Calculated properties

When Mg substituting for Si at the (011) twin boundary in C54 TiSi2 (0.88 solute atoms per nm², with a the shortest axis and c the longest) is calculated with DFT-PBEsol (remark: not checked against measurements; the solute's site lies off the boundary plane), the segregation energy at the most favourable site relative to the corresponding bulk TiSi₂ site, negative if bound is -0.01 eV.